Calculated properties

Task: estimate the r2SCAN+U result for Cs<sub>2</sub>GeNiO<sub>4</sub> (#29) (remark: the magnetic order is undecided).
Answer: largest atomic moment 1.67 μB, magnetisation 0.00 T and lead of parallel spins over the best other order -1 meV per magnetic atom